Simulation summary

zinc-blende GaP in F-43m, Os on Ga's site, charge 0, spin 1/2, about C3v symmetry, nucleus: P with 1 Os at 2.30 Å and 3 Ga at 2.37 Å, 2.3 Å from the atom with the most spin
functional: HSE06 hybrid DFT
remark: the isotropic part lacks core polarization
³¹P HFC Axx (principal value of smallest magnitude): 72.9 MHz
middle principal phosphorus-31 HFC value by magnitude: 72.9 MHz
³¹P principal hyperfine coupling constant (largest in magnitude): 161 MHz